DFT results

Task: estimate the PBE0 result for La on Hf's site next to Sc on Hf's site in HfO2 (space group Pca21) (remark: the host may rearrange around La_Hf–Sc_Hf(+1); the host may rearrange around La_Hf(+1)).
Answer: binding energy E$_{b}$ ((La$_{\mathrm{Hf}}$-Sc$_{\mathrm{Hf}}$)$^{•}$ formed from La$_{\mathrm{Hf}}^{•}$ + Sc$_{\mathrm{Hf}}^{×}$, positive means attraction) 1.01 eV